DFT results

Q: What does r2SCAN give for Sc15TaW16N48 (P1)?
A: The magnetization M is 0.00 Bohr magnetons per atom.

Task: estimate the r2SCAN result for the Ta2Ge (1 1 1) surface (I4/mcm).
Answer: surface energy σ 2.16 J m⁻²

Q: What does r2SCAN give for low-temperature Mn4Al11?
A: The K_0 is 93 GPa.

Task: estimate the r2SCAN result for Cu2HgSnTe4 (I-42m).
Answer: mean atomic volume 30.3 Å^3/atom